SrSi7P10 [P1] was studied in DFT (r2SCAN), where its valence-band hole effective mass at an angle of 33° to c equals 0.70 mₑ, its hole mass 8° off the bc-plane normal equals 1.5 mₑ and its hole mass 35° off the (010) normal equals 4.9 mₑ.

Y2AuGa [P2_1/m, no. 11] was studied in DFT (r2SCAN), where its compression modulus equals 80 GPa.

Sc3Au2Zn [P-3m1, no. 164] was studied in DFT (r2SCAN), where its real part of the relative permittivity at 633 nm equals -0.62 and its dielectric loss factor ε″ at 633 nm wavelength equals 9.9.

Within DFT (r2SCAN), NdCu6O8Cl [Fm-3m, no. 225] is found to have an average volume per atom of 12.5 A^3/atom.

Ni5GeSe2 [I4/mmm, no. 139] was studied in r²SCAN+rVV10, where its real part of the relative permittivity at 633 nm equals -5.9 and its dielectric loss factor ε″ at 633 nm wavelength equals 25.

HoTm5N6 [C2/m, no. 12] was studied in DFT (r2SCAN), where its m*_h (∥ [10−1]) equals 0.47 mₑ, its m*_h (∥ [101]) equals 0.48 mₑ and its hole eff. mass (b direction) equals 0.48 mₑ.

Zr10Sn3Bi3 [P-62m, no. 189] was studied in DFT (r2SCAN), where its mean imaginary part of the interband dielectric function from 800 to 2500 nm equals 31.

Sr3Mn2ZrO9 [P-3m1, no. 164] was studied in r²SCAN+U, where its net magnetization equals 0.00 Bohr magnetons per atom.

Within DFT (r2SCAN), LaNi2Si [Cmcm] is found to have an interband part of Im ε(ω) at a photon energy of 3 eV of 11 and an interband part of Im ε(ω) at a photon energy of 5 eV of 7.2.

BiRh2Te3 [P-3m1, no. 164] was studied in r²SCAN+rVV10, where its mean imaginary part of the interband dielectric function from 800 to 2500 nm equals 68.

Within r²SCAN+U, CaNiPt3O8 [R-3m, no. 166] is found to have a compression modulus of 85 GPa.

C15H18BrNO4S [P21] was studied in r²SCAN with spin–orbit coupling, where its valence-band spin-splitting energy equals 0.00 meV and its spin-orbit-induced spin splitting in the conduction band equals 1 meV.

Within DFT (r2SCAN), Ca3Ni4Si2 [C2/m, no. 12] is found to have a NN Ni–Si separation of 2.30 Å and a NN Ca–Ni separation of 2.90 Å.

NaSbO2F2 [P2_1/c, no. 14] was studied in DFT (r2SCAN), where its ΔE_hull equals 0.0 meV atom⁻¹, its E_coh equals 4.11 eV atom⁻¹, its ρ equals 4.71 g/cc and its E_form (SOC) equals -2.258 eV atom⁻¹.

Within DFT (r2SCAN), Ni3Cu2Ga8 [Cmmm, no. 65] is found to have a real part of the relative permittivity at 633 nm of -5.5 and a dielectric loss factor ε″ at 633 nm wavelength of 16.

CoInTiTe3 [P21/m] was studied in r²SCAN+rVV10 shifted to the HSE06 gap, where its refractive index in the long-wavelength limit equals 5.15, its high-frequency dielectric constant ε_∞ equals 26.6, its refractive index at a wavelength of 589 nm equals 3.94, its birefringence in the long-wavelength limit equals 0.908, its birefringence (λ = 589 nm) equals 0.626 and its direct optical absorption onset E_onset at 1 μm⁻¹ equals 0.42 eV.